DFT results

Q: What does CCSD(T)//PBE0-D3(BJ) give for the gas-phase reaction Al(EtCp)Cl2 → Al(CH3)Cl2 + cyclo[C(CH2)CHCHCHCH] (remark: the same calculation in ωB97M-V missed its lab check on main-group barriers; a bond opens before this saddle, over an unknown barrier)?
A: The enthalpy barrier at 298 K for one step is 211.0 kJ/mol.

Task: estimate the r2SCAN-D4/SMD//B3LYP-D4 with no outer waters result for the aqueous conversion of [Ge(C6H4O2)2(H2O)2] (octahedral, singlet, ligand bound by 4 phenolic O) to [Ge(C6H4O2)(C6H5O2)(OH)(H2O)2] (octahedral, singlet, ligand bound by 3 phenolic O, protonated at phenolic O) (balanced by liquid water; ligand, in any protonation state: catecholate) (remark: not checked against measurements).
Answer: ΔG° at 25 °C 18.8 kJ/mol

Task: estimate the PBE0-D3(BJ) result for the gas-phase reaction PH2Cl → PH + HCl (remark: not checked against measurements).
Answer: ΔH(298 K) of reaction 218.6 kJ/mol and ΔS of reaction at T = 298 K and p = 1 bar 127 J/(mol K)

Task: estimate the harmonic transition-state theory on RPBE//rev-vdW-DF2 result for the step in which adsorbed H$_2$O and adsorbed Cl react to give adsorbed HCl and adsorbed OH on Al/Ni-terminated NiAl(110).
Answer: log10 of the reverse rate constant in s⁻¹ at 300 °C, per site at unit coverages 11.6

Q: What does DD-PBE0 give for amorphous indium gallium oxide (2:1 In:Ga) with one O replaced by F (averaged over sites, E$_F$ = CBM, ½F$_2$ and ½O$_2$ references) (remark: a learned potential made the glass; not checked against measurements)?
A: The formation energy of the defect in the +1 charge state is -0.79 eV.

Task: estimate the r2SCAN + Boltzmann transport with a constant mean free path result for La2IrIn8 (P4/mmm) (r2SCAN structure) (remark: this method missed its lab check; so anisotropic that a polycrystal's value can lie far from the mean).
Answer: Hall carrier density at 295 K from the absolute value of the average Hall coefficient 1.85 ×10²² cm⁻³ and μ$_H$/λ at 295 K (mean free path λ in nm) 1.87 cm²/Vs

Q: What does HSE06+D3(BJ)//r2SCAN+rVV10 give for a 2-atom W cluster on monolayer 1T-HfS2 (unreacted with the surface) (remark: the same calculation in r2SCAN+rVV10 missed its lab check; rests on an intact structure that is metastable against reacting with the surface; the program warned about an electronic state)?
A: The energy of the heaped or upright form less the flat-lying form is 0.72 eV.

Task: estimate the r2SCAN+rVV10 result for a substrate-free HfO$_2$ film with a thickness of 5 cation layers, cut parallel to the (111) plane of the polar Pca21 crystal (polar axis along c, in-plane lattice parameters relaxed, areas refer to the as-cut cell, clean surfaces) (remark: not checked against measurements).
Answer: layer-averaged cation Bader charge (cation layer 1, numbered from the positive face of the polarisation) 2.63 e, layer-averaged cation Bader charge (cation layer 2, numbered from the positive face of the polarisation) 2.66 e, layer-averaged cation Bader charge (cation layer 3, numbered from the positive face of the polarisation) 2.66 e, layer-averaged cation Bader charge (cation layer 4, numbered from the positive face of the polarisation) 2.66 e and layer-averaged cation Bader charge (cation layer 5, numbered from the positive face of the polarisation) 2.64 e

Q: What does RPBE//r2SCAN+rVV10 give for the etch step HBr(g) → Br (on 3 Re) + H (on 3 Re) (HBr breaking its H-Br bond) on adsorbate-free Re(0001) (cell area 1.05 nm²) (remark: not checked against measurements)?
A: The energy change from the separated reactants to the product is -1.94 eV.

Task: estimate the LDA result for anatase TiO2 with 2 Mg for Ti and 4 Ta for Ti in 12 formula units (lowest arrangement found, stress-free, space group P-1) (remark: not checked against measurements).
Answer: calculated E$_g$ 2.65 eV

Task: estimate the rev-vdW-DF2 result for CN adsorbed on Si-terminated NiSi2(111) (remark: this method missed its lab check).
Answer: energy of formation from CH$_4$(g), NH$_3$(g) and H$_2$(g) 2.59 eV

Q: What does TASK give for H_i point defect near the interface of a-HfO$_2$ on a-InGaZnO$_4$ (distance to interface 1 = 5.2 Å, in a-HfO$_2$, CN(O) = 1 at q = +1, CN(Hf) = 2 at q = -1) (remark: one site in one model; one charge is only metastable; not converged with the cell's size; the same calculation in HSE06 missed its lab check)?
A: The trap energy E$_T$ − E$_V$ for the +1/-1 transition, with respect to the a-InGaZnO$_4$ valence band is 3.53 eV.

Q: What does LDA give for Mg-doped, O-deficient tetragonal Hf$_{0.5}$Zr$_{0.5}$O$_2$ (P42/nmc) with Mg on 3.12% of cation sites and compensating vacancies on 1.56% of O sites (in-plane lattice fixed to the polar phase's (001) plane at -1% biaxial strain, most stable orientation of this phase, one Zr$_{16}$Hf$_{15}$MgO$_{63}$ special quasirandom structure) (remark: the same calculation in r2SCAN+rVV10 missed its lab check)?
A: The relative energy (polar Pca2_1 film = 0) is 23.2 meV per formula unit.

Q: What does HSE06 on r2SCAN geometries give for an O atom (bonded to 2 In, 1 Ga and 1 Zn; 2.92 Å from the defect) at interstitial H (charge -1; as H on metal; nearest metals Ga at 1.8 Å, In at 2.0 Å, Zn at 2.5 Å, In at 3.1 Å and Ga at 3.2 Å) in amorphous In-Ga-Zn oxide (In:Ga:Zn = 2:1:1) (remark: such values missed their lab check; a learned potential made the glass; usually not the lowest form at this charge)?
A: The ¹⁷O quadrupole coupling C_Q (eQV_zz/h) is 3.24 MHz.

Task: estimate the a collision-limit estimate on r2SCAN-D4//PBE0-D3(BJ) with Lindemann falloff result for the gas-phase reaction Sc(Me-amd)Cp2 → ScCp2 + Me-amd (Me-amd: N,N'-dimethylacetamidinate) (remark: not checked against measurements).
Answer: decadic logarithm of the maximum rate coefficient in s⁻¹ at 300 °C in 100 Pa of N$_2$ -17.7

Q: What does ωB97M-V//PBE0-D3(BJ) give for the gas-phase reaction OsCp2 + NH3 → OsCp(NH2) + CpH (remark: not checked against measurements)?
A: The ΔH(298 K) of reaction is 301.2 kJ/mol, the G(products) − G(reactants) at 298 K and 1 bar is 279 kJ/mol, the G(products) − G(reactants) at 500 K and 1 bar is 264 kJ/mol and the G(products) − G(reactants) at 700 K and 1 bar is 249 kJ/mol.

Task: estimate the CCSD(T)//PBE0-D3(BJ) result for the gas-phase reaction SbMe3 + H2O → SbMe2(OH) + CH4 (remark: not checked against measurements; the barrier from the reactants' complex may be much higher).
Answer: single-step enthalpy barrier at 298 K from separated reactants 185.6 kJ/mol

Q: What does LAK on r2SCAN geometries give for a Zn atom (bonded to 4 O; 2.70 Å from the defect) at interstitial H (charge +1; as a hydroxyl; nearest metals Ga at 2.4 Å, Zn at 2.5 Å, Zn at 2.7 Å, Zn at 2.7 Å and Zn at 3.2 Å) in amorphous InGaZnO4 of low density (4.75 g/cm³) (remark: such values missed their lab check; a learned potential made the glass)?
A: The ⁶⁷Zn NQCC (C_Q) is 28.8 MHz.

Task: estimate the rev-vdW-DF2//r2SCAN+rVV10 result for the removal of one surface atom as CF(g) on initially bare diamond(100), with symmetric dimers (2×1), after adsorbing 15.8 F per nm² (1.01 nm² cell) (remark: not checked against measurements; an upper bound; r2SCAN+rVV10's magnetism here may be an artefact).
Answer: energy cost of removal at the easiest site found, with any ligands abstracted from the surface 8.46 eV

Q: What does LDA on r2SCAN+rVV10 geometries give for the W(111)/wz-AlN(0001)/W(111) heterostructure under short-circuit conditions (single-domain slab with 8 cation planes, bcc tungsten strained to fit it, atomically abrupt interfaces) (remark: not checked against measurements)?
A: The electric field across the film thickness (negative when opposing the polarisation) is -1.2 MV/cm.

Task: estimate the DD-r2SCAN result for a substitutional In dopant in diamond cubic silicon (Fd$\bar{3}$m) (overall spin moment 1 μB when the defect charge is 0, 0 μB when it is -1) (remark: depends on the cell's size; such barriers missed their lab check, and real ones can be far lower).
Answer: Marcus barrier height for hole trapping at the defect with charge -1 0.12 eV

Task: estimate the binary-encounter-Bethe (BEB) theory on Hartree-Fock orbitals with an ωB97M-V threshold result for gaseous InPhCl2 (name: dichloro(phenyl)indium) (remark: not checked against measurements).
Answer: σ$_{max}$ (total electron-impact ionization) 21.5 Å² and position of the maximum in the electron ionisation cross-section 74 eV

Q: What does HSE06 ΔSCF on r2SCAN+rVV10 geometries give for a C atom (in CH3S; bonded to 3 H and S) of reacted MeSH (split into CH3S (on Zr) and H (on O)) on hydroxylated m-ZrO$_2$($\bar{1}$11) at a bridging OH coverage of 4.5 nm⁻² (coverage = 0.75/nm2) (remark: its lab check passed, but had no case like this; other products may be lower)?
A: The C 1s core ionization energy (relative to the vacuum level of the surface with no adsorbate, calibrated using one experimental peak) is 289.45 eV.

Task: estimate the ωB97M-V/SMD//B3LYP-D4 result for the cleavage of the Si-N bond in Si(OH)F$_2$-NHSiH$_3$ (a Si3N4 model cluster) by aqueous F⁻ (associative attack at 1 molar etchant, with 3 more water molecules included explicitly) (remark: this method missed its lab check).
Answer: relative electronic energy of the pre-reactive complex (separated reactants set to zero) -57.7 kJ/mol, E$_{el}$(TS1) − E$_{el}$(separated reactants) for Si–O bond formation with 2 H transfers -33.9 kJ/mol, electronic energy of adduct IM1 with respect to the separated reactants -62.7 kJ/mol, electronic energy of the second transition state (2 hydrogen transfers) with respect to the isolated reactants -34.1 kJ/mol, relative electronic energy of the second intermediate (adduct, separated reactants set to zero) -80.8 kJ/mol and electronic energy of TS3 (Si–F bond formation) relative to separated reactants -42.4 kJ/mol

Task: estimate the ωB97X-D3(BJ) result for the transition state for the gas-phase ligand-exchange reaction RhCl(CO)$_2$ + AlH$_3$ → RhH(CO)$_2$ + AlH$_2$Cl (S = 0 pathway, step 2 of 2).
Answer: imaginary frequency ν‡ (absolute value) 249 cm-1, Rh–Al bond length (additional bond between the reactants) 2.46 Å, order of the additional rhodium-aluminum bond between the two reacting species from Mayer analysis 0.40, Rh–H bond length (additional bond between the reactants) 2.22 Å, order of the additional rhodium-hydrogen bond between the two reacting species from Mayer analysis 0.15 and net charge of the first reactant fragment from Hirshfeld population analysis 0.01 e

Q: What does r2SCAN+rVV10 give for a single Ru adatom on monolayer MoS2 (remark: this method missed its lab check on barriers)?
A: The ΔE$_{hop}$, easy direction is 0.875 eV.

Task: estimate the TASK result for an H interstitial near where Al$_2$O$_3$ meets the (0001) face of Al$_{0.25}$Ga$_{0.75}$N (1.2 Å inside the amorphous Al$_2$O$_3$ from interface 1, where it meets the Ga face (0001) of Al$_{0.25}$Ga$_{0.75}$N, charge +1 geometry bonded to 1 O, charge -1 geometry bonded to 1 Al) (remark: one site in one model; its depth differs with its charge; the same calculation in HSE06 missed its lab check).
Answer: (+1/-1) charge transition level above the VBM of Al$_{0.25}$Ga$_{0.75}$N 2.89 eV

Task: estimate the optB86b-vdW result for one layer of AlTe, isostructural with monolayer GaSe, placed on one polar layer of α-In$_2$Se$_3$ (1×1 on 1×1 cells, the polar layer strained to fit, the polar layer's dipole away from GaSe-type AlTe, which lies on its sixfold side) (remark: not checked against measurements).
Answer: interlayer binding energy per unit area 20.91 meV/Å^2, d$_{int}$ (distance between the layers' facing atomic planes) 3.090 Å and V(top vacuum) − V(bottom vacuum) -0.726 V

Task: estimate the HSE06 result for Cd-site Si in wurtzite cadmium sulfide.
Answer: nearest-neighbour Si–S distance, charge state +2 2.17 Å and distance of the Si atom from the lattice site, charge +2 0.01 Å

Q: What does binary-encounter-Bethe (BEB) theory on Hartree-Fock orbitals with an ωB97M-V threshold give for gaseous ScF3 (name: scandium trifluoride) (remark: not checked against measurements; Hartree-Fock's electronic state may differ from DFT's)?
A: The σ$_{max}$ (total electron-impact ionization) is 5.76 Å² and the position of the maximum in the electron ionisation cross-section is 120 eV.

Q: What does rev-vdW-DF2 give for SiHBr$_3$_ads → SiBr$_3$_ads + H_ads on silicon-terminated TiSi$_2$(111) with the C54 structure (remark: this method missed its lab check; no saddle, as the path falls straight to the products; the top lies below the separated reactants or products)?
A: The E$_{max}$(proposed path) − E(adsorbed reactant) is -0.06 eV and the apparent activation energy along the proposed path, relative to the reactant in the gas phase is -0.52 eV.

Q: What does r2SCAN+rVV10 give for TiCl$_4$ adsorbate on an unpassivated Si$_{0.5}$Ge$_{0.5}$(100) substrate, p(2×2) buckled-dimer reconstruction (not dissociated, surface concentration 0.82E14 cm-2) (remark: this method missed its lab check; partly dissociated, with a bond stretched by over 18%; one random arrangement of the alloy; at best metastable, as a reacted form is lower in r2SCAN+rVV10)?
A: The E$_{slab}$+ads − E$_{slab}$ − E$_{ads}$,free is -1.60 eV.